Simulation summary

Task: estimate the r²SCAN result for InZn5Y2 (space group Cmcm).
Answer: ΔEf -0.43 eV per atom